Calculated properties

Compound, Symmetry, Case, Theory, Remark, Result
lithium tetraamidoaluminate, "P2₁/c, monoclinic", lithium vacancy (V_Li), r2SCAN+rVV10 with HSE06 band edges, further charges may be stable, (0/-1) defect level above the top of the valence band 2.20 eV; (0/-1) defect level below the bottom of the conduction band 2.81 eV
Na₂CrO₄·4H₂O, "P2₁/c, monoclinic", "(011) face, outermost layer H, subsurface H and Na₂O₃", DFT-r2SCAN, -, E_surf 0.34 J/m²
Li₂In, "Cmcm, orthorhombic", "(010) face, outermost layer Li, subsurface Li and, on the other side, outermost layer LiIn, subsurface LiIn", DFT-r2SCAN, -, "average surface formation energy 0.77 J/m²; average of the principal surface stresses (mean of both faces, tension positive) 0.4 N/m"
SrCa₂P₂, "P-3m1, trigonal", calcium vacancy (V_Ca), r2SCAN+rVV10 with HSE06 band edges, -, number of singly occupied orbitals in the +4 charge state 0.00; number of singly occupied orbitals in the +3 charge state 1; number of singly occupied orbitals in the +2 charge state 0.00; number of singly occupied orbitals in the -1 charge state 1; number of singly occupied orbitals in the -2 charge state 0.00